Zn at the Σ3 (112)[1-10] symmetric tilt grain boundary in bcc Mo, one solute atom per 0.73 nm² by RPBE (remark: the same calculation in r2SCAN missed its lab check) -> E_seg,min (from a bulk Mo substitutional site, negative if bound) -0.16 eV